1. 4H-SiC, silicon-site scandium next to silicon-site magnesium, 4H polytype, charge -1, Cs symmetry, local vibrational mode: the 2nd highest of 3, mostly of atoms other than the defect's Mg, in a phonon gap: r²SCAN (remark: the ground state's spin is unsure) fractional contribution to the mode kinetic energy from a C neighbour 2.08 Å away from the Mg of the defect 0.38, fractional contribution of a nearby carbon atom to the kinetic energy of the mode (greater of 2 such contributions) 0.18, fractional contribution to the mode kinetic energy from a C neighbour 2.10 Å away from the Mg of the defect 0.06, fractional contribution of the defect's magnesium atom to the kinetic energy of the mode 0.03, squared amplitude of the normalized mass-weighted eigenvector on a nearby C atom (smaller value of 2 such atoms) 0.03